Formula & System & Theory & Remark & Result \\
\hline
α-cristobalite SiO$_{2}$(101) surface with 4.9 single silanol groups per nm² & surface O atom (bonded to Si, and to B of the adsorbate; 0.3 Å below the adsorbate-free surface's top heavy atom) beside the adsorbed product of the step O-BCl2* + H2O → O-BCl(OH)* + HCl (earlier: BCl3 binds at O-H and loses Cl as HCl), coverage 0.61 per nm² & PBEsol ΔSCF on r2SCAN+rVV10 geometries & its lab check passed, but had no case like this; the product may have lower forms & O 1s binding energy (referenced to the vacuum level of the adsorbate-free surface, calibrated to one measured line) 538.43 eV; binding energy offset of the oxygen 1s photoemission peak from the substrate's own peak 0.49 eV \\
F-terminated amorphous Al$_{2}$O$_{3}$ (7.2 F nm⁻²) & O atom (bonded to C, and to Al of the surface) of intact adsorbed acetylacetone (enol), coverage 0.90 per nm² & r2SCAN ΔSCF on r2SCAN+rVV10 geometries & its lab check passed, but had no case like this; one small patch, and a learned potential made the glass; the surface is metastable, as it has a lower form & O 1s binding energy (referenced to the vacuum level of the adsorbate-free surface, calibrated to one measured line) 538.56 eV; binding energy offset of the oxygen 1s photoemission peak from the substrate's own peak 0.84 eV; O 1s initial-state shift vs. the substrate line 0.50 eV; final-state component of the O 1s CLS (referenced to the substrate line) 0.34 eV \\
chlorinated monoclinic HfO2(-111), with 2.3 terminal Cl and 6.9 bridging Cl per nm² & surface O atom (bonded to 4 Hf; 3.1 Å below the surface's top heavy atom; one of 3 alike) & PBEsol ΔSCF on r2SCAN+rVV10 geometries & its lab check passed, but had no case like this & O 1s ionization potential (IP, relative to vacuum, aligned to one experimental line) 537.05 eV; binding energy offset of the oxygen 1s photoemission peak from the substrate's own peak -0.01 eV \\